Simulation summary

| formula | space group | system | functional | result | experiment |
|---|---|---|---|---|---|
| InN | F-43m | - | AM05 | K0 123 GPa | InN (wurtzite, P63mc): bulk modulus 139 GPa (from measured elastic constants) |
| wurtzite boron nitride(10-10) surface | - | thickness t = 6.6 Å | DFT-r2SCAN | ⟨dNN⟩ 1.417 Å; height difference between the highest and lowest nuclei in the film 6.879 Å; shortest interatomic distance 1.417 Å | - |